According to DFT (LDA), Y-Mo co-doped m-HfO2 (P21/c), 12.5 cat% Y and 6.25 cat% Mo (0 GPa, Hf26Y4Mo2O64 quasirandom supercell, single configuration) (remark: not checked against measurements) has an average high-frequency dielectric constant ε∞ of 5.25.
At the PBEsol ΔSCF on HSE06 geometries level, an O atom (bonded to 2 Si at 1.62 Å with an angle of 132°; 3.2 Å from the defect's centre; 4.8 Å into the amorphous SiO2 from the other interface) at interstitial H (charge -1; 3.8 Å into the amorphous SiO2 from the interface) in a stack of model 2 of the SiO2/Si(001) interface (remark: atoms' shifts narrowly missed their lab check; one small model of the interface) shows an O 1s core-level shift (CLS) referenced to the same atom in the defect-free cell of -0.47 eV, an O 1s binding-energy shift excluding final-state screening, vs. the same atom with no defect of -0.47 eV and an O 1s chemical shift due to final-state effects, relative to the same atom in the defect-free system of 0.00 eV.
At the rev-vdW-DF2//r2SCAN+rVV10 level, the etch step (*N)SiF3 + HCl(g) → *NH + SiClF3(g) (HCl breaking the last Si-N back bond; once the site has reacted with 2 HF; the site also has a dative bond to *NH2) on amorphous Si3N4 with 4.3 NH2 and 4.3 NH per nm² (at the Si that starts bonded to F at 1.61, F at 1.61, F at 1.63, N at 1.73 and N at 2.15 Å, whose 1.73 Å bond breaks, 1.16 nm² cell) (remark: not checked against measurements; its edge-sharing tetrahedra may be unusually reactive; one patch of a glass that a learned potential made; one site of one small amorphous model; the surface is metastable, as it has a lower form) shows an energy of the separated products relative to the separated reactants of 0.05 eV.
At the DFT (r2SCAN) level, the complex formed by a silicon atom occupying a hafnium lattice site and an indium atom occupying a hafnium lattice site (Si_{Hf}–In_{Hf}) in monoclinic HfO2 (P21/c) (charge -1, atom: O with 1 Si at 1.63 Å, 1 Hf at 2.04 Å and 1 In at 2.23 Å, 1.6 Å from the defect) shows a ground-state Bader charge of O of -1.48 e and a change in O Bader charge relative to the perfect crystal of -0.19 e.
At the r2SCAN+rVV10 level, the reaction Si-O + H2S → Si-SH + H-O of one molecule with one Si-O bond in Si30C10O55H30 supercell representing OSG (SiCOH) with 1 terminal methyl per 3 Si (site selected as typical, Si–O distance 1.6 Å, first shell of 4 O for the attacked Si and 2 Si for the leaving O, Si–O–Si = 145°) (remark: the glass is a bond-switching model) shows a theoretical gamma-point energy gap of the simulation cell before exposure to the molecule of 6.16 eV, a theoretical zone-centre energy gap of the cell before the neighbouring molecule reacts of 4.89 eV, a theoretical supercell bandgap at the Γ point in the transition state of 4.61 eV and a theoretical Eg(Γ) of the product cell of 4.98 eV.
At the r2SCAN+rVV10 level, m-HfO2 (space group P21/c) with substitutional Y at 12.5% and Ge at 6.25% of cation sites plus charge-compensating vacancies at 3.12% of O sites (0 GPa, Hf26Y4Ge2O62 quasirandom supercell, single configuration) (remark: not checked against measurements) shows an isotropic aggregate bulk modulus, (KV + KR)/2 of 162 GPa and a Hill average of the shear modulus, μH of 87 GPa.
At the r2SCAN+rVV10 level, the reaction Ge-Ge + H2 → Ge-H + H-Ge of one molecule with one Ge-Ge bond in GeSe in non-crystalline form (one site selected for a low-lying transition state, d(Ge–Ge) = 2.65 Å, attacked Ge with 2 Se and 2 Ge neighbors, leaving Ge with 2 Se and 2 Ge, ∠ at the latter = 92°, 114° and 116° from this bond) (remark: a learned potential made the glass) shows a zero-point vibrational energy correction for the pre-reactive complex with respect to the separated molecule and glass of 0.10 eV, a transition-state ΔZPE with respect to the free molecule and the bare glass of 0.07 eV and a ZPE(products) − ZPE(free reactant molecule) − ZPE(empty glass) of 0.13 eV.
At the LAK with a full core hole on r2SCAN geometries level, an O atom (neighbours In at 2.14 Å (which has 4 O), In at 2.21 Å (6 O), In at 2.27 Å (5 O), In at 2.27 Å (6 O); 2.16 Å from the defect) at an O vacancy (charge +2; the missing O was bonded to 3 In and 1 Ga; nearest metals In at 2.1 Å, In at 2.2 Å, In at 2.6 Å, Ga at 2.6 Å and In at 3.6 Å) in amorphous In-Ga oxide (In:Ga = 3:1) (remark: such values missed their lab check; a learned potential made the glass) shows a chemical shift of the O K absorption edge onset vs. the same atom with the defect absent of -0.19 eV and an O K-edge absorption centroid shift relative to the same atom without the defect of -0.50 eV.